Simulation summary

## BeCdSe2 (beryllium cadmium selenide) (P-4m2), under biaxial strain of +1% in the (001) plane
PBEsol+D3(BJ) results
calculated lowest direct band-gap energy E_dir: 1.393 eV